With DFT-r2SCAN, we obtain for a neutral Zn-on-Si antisite defect (ZnSi) in Zn2SnSi2O8 (C2/m) (26-atom supercell, elemental reference states) a formation energy of 6.16 eV.
Calculations on neutral C in an interstitial position (C_{i}) in Zr4InTe8 (R-3m) (26-atom supercell, elemental reference states) with DFT-r2SCAN yield a formation energy of 1.54 eV.
With DFT-PBEsol, we obtain for a neutral Al-on-Cu antisite (site 2 of 2) in Ti2RhPtCu2Al2 (P-4m2) (32-atom cell, from the pure elements) a formation energy of -0.19 eV.
Calculations on a neutral Al vacancy in Ag7Al (P4/mmm) (32-atom cell, Ag-rich) with PET-OMat-S (machine-learned potential) yield a formation energy of 0.57 eV.